- F-43m AlP(110) on P42/mnm SnO2(110): r2SCAN+rVV10 interfacial work of separation 1.81 J m-2, minimum distance across the interface d_min 1.68 Å, interfacial dipole -0.88 eV
- CuZn (110) deposited on W-ended W₂B (001): r2SCAN+rVV10 interfacial work of separation 3.94 J m-2, effective work of adhesion min(W_sep, 2γ_metal) 3.23 J m-2, Young–Dupré contact angle 0 deg, film–substrate separation 2.22 Å